Computed values

1. the Σ99 (771)[1-10] symmetric tilt grain boundary in fcc Cu, pulled along its normal at 0 K with the lateral lattice held, 66-site bicrystal 2.5 Å across at its narrowest with boundaries 12 Å apart, 450 eV cutoff, strain counted from the clean bicrystal's length: DFT (r2SCAN) (remark: a lower structure of the boundary exists) length of the Cu–Cu bond that lengthens most under the load, at 0% strain 2.45 angstrom, radius of the largest cavity at a strain of 0%, from its centre to the nearest nucleus 2.0 angstrom